r2SCAN+rVV10//rev-vdW-DF2 predicts that *CF₄ → *CF₃ + *F over Pt(111) (remark: not checked against measurements) has a ΔE_rxn (species adsorbed separately) of 0.27 eV.